* YCoC in No. 131: DFT-LDA density of states N(E) averaged over approximately EF ± 0.4 eV 0.696 states/eV per atom, degree of spin polarisation around EF -31.53 %, maximum spin magnetic moment on a single atom 0.496 μB
* MoGa5 in No. 15, Sn_Ga defect (10-fold site), substitution level 1/30: DFT (PBEsol) density of states N(E) averaged over approximately EF ± 0.4 eV 0.299 states/eV per atom
* HfIr5Al4 in No. 123: BEEF-vdW (remark: doubtful) density of states N(E) averaged over approximately EF ± 0.4 eV 0.213 states/eV per atom
* Sr2NiPdIn2 in No. 31: DFT-LDA density of states N(E) averaged over approximately EF ± 0.4 eV 0.607 states/eV per atom
* Y5BSe4 in No. 87: r2SCAN meta-GGA density of states N(E) averaged over approximately EF ± 0.4 eV 0.320 states/eV per atom
* Mg2Pt6B in No. 123, O_i^{0} defect, supercell of 36 atoms: r2SCAN+rVV10 density of states N(E) averaged over approximately EF ± 0.4 eV 0.550 states/eV per atom
* Ru3Pt in No. 194: r2SCAN+SOC density of states N(E) averaged over approximately EF ± 0.4 eV 1.080 states/eV per atom
* TiAl2 in No. 10: MS-PBEl density of states N(E) averaged over approximately EF ± 0.4 eV 0.446 states/eV per atom
* Ru3IrCu2Al6 in P4/mmm, neutral O interstitial, 48-atom cell: DFT (PBEsol) density of states N(E) averaged over approximately EF ± 0.4 eV 0.478 states/eV per atom
* La4Pt3Ni in No. 25, Pd_Ni defect, substitution level 1/4: HSE12s density of states N(E) averaged over approximately EF ± 0.4 eV 0.650 states/eV per atom
* HfNi4Al3 in No. 166: r2SCAN meta-GGA density of states N(E) averaged over approximately EF ± 0.4 eV 0.501 states/eV per atom
* Mn3GaN in No. 166, C_N defect, substitution level 1/7: r2SCAN meta-GGA density of states N(E) averaged over approximately EF ± 0.4 eV 0.580 states/eV per atom, degree of spin polarisation around EF -29.43 %, total spin moment ms of the cell 72.15 μB, maximum spin magnetic moment on a single atom 3.285 μB
* Zr5Sn3 in P63/mcm, Cd substituting for Sn, 1 in 12: DFT (PBEsol) density of states N(E) averaged over approximately EF ± 0.4 eV 0.654 states/eV per atom
* CaYAu2Ga4 in Amm2: DFT (PBEsol) density of states N(E) averaged over approximately EF ± 0.4 eV 0.277 states/eV per atom
* Mg3Y3IrCuZn in No. 143, Mg_Y^{0} defect, supercell of 27 atoms: AM05 density of states N(E) averaged over approximately EF ± 0.4 eV 0.724 states/eV per atom
* ordered Mg0.5Cd0.5S0.75Te0.25 in No. 65, Cd_Mg^{0} defect, supercell of 32 atoms: DFT (PBEsol) density of states N(E) averaged over approximately EF ± 0.4 eV 0.111 states/eV per atom
* Ta3PbS6 in No. 193: HSE12s density of states N(E) averaged over approximately EF ± 0.4 eV 0.253 states/eV per atom
* Nb4AuSiC2 in No. 187, P_C defect, substitution level 1/8: HSE12s density of states N(E) averaged over approximately EF ± 0.4 eV 0.394 states/eV per atom
* Hf5TiN5 in No. 12, V_N^{0} defect (site 3 of 3), supercell of 33 atoms: r2SCAN meta-GGA density of states N(E) averaged over approximately EF ± 0.4 eV 0.409 states/eV per atom
* Hf8Au2SiGeC4 in Imm2: r2SCAN+D3(BJ)-ATM density of states N(E) averaged over approximately EF ± 0.4 eV 0.418 states/eV per atom, Hf4AuGeC2–Hf4AuSiC2 mixing energy (P-6m2 endmembers as reference) 0.580 meV atom⁻¹
* W2SeTe3, neutral W vacancy (next to 2 Se, 4 Te and 2 W) in a sheet, 36-atom cell: DFT-LDA density of states N(E) averaged over approximately EF ± 0.4 eV 0.303 states/eV per atom
* Ca2Cu4GaSi3 in No. 115, V_Ca^{0} defect, supercell of 30 atoms: HSE06 hybrid DFT density of states N(E) averaged over approximately EF ± 0.4 eV 0.351 states/eV per atom
* ordered Ta0.5Nb0.5N in No. 156, Ti_Nb defect (site 4 of 4), 25% Ti doping: r2SCAN meta-GGA density of states N(E) averaged over approximately EF ± 0.4 eV 0.238 states/eV per atom
* Ba2IrPt3Ge4 in No. 115: HSE12s density of states N(E) averaged over approximately EF ± 0.4 eV 0.449 states/eV per atom
* WPt2Ge3 in No. 26, Pt_Ge^{0} defect (next to 2 Pt and 4 W), supercell of 24 atoms: DFT (PBEsol) density of states N(E) averaged over approximately EF ± 0.4 eV 0.378 states/eV per atom
* TaZn7 in No. 225: AM05 density of states N(E) averaged over approximately EF ± 0.4 eV 0.338 states/eV per atom
* V3S2, sheet: r2SCAN+rVV10 density of states N(E) averaged over approximately EF ± 0.4 eV 0.724 states/eV per atom
* AgGa6Sn in No. 123, V_Sn^{0} defect, supercell of 32 atoms: r2SCAN+rVV10 density of states N(E) averaged over approximately EF ± 0.4 eV 0.371 states/eV per atom
* BaYCuNiO5 in No. 99, O_i^{0} defect, supercell of 36 atoms: r2SCAN+rVV10 density of states N(E) averaged over approximately EF ± 0.4 eV 0.280 states/eV per atom
* Au4In3SnSb4 in Cm: BEEF-vdW density of states N(E) averaged over approximately EF ± 0.4 eV 0.402 states/eV per atom
* ordered Sn0.2Ge0.8 in No. 8, Bi_Sn defect (site 1 of 2), substitution level 1/6: DFT-LDA density of states N(E) averaged over approximately EF ± 0.4 eV 0.170 states/eV per atom
* AlB2-type ScB2 in No. 191: LDA (VWN) density of states N(E) averaged over approximately EF ± 0.4 eV 0.296 states/eV per atom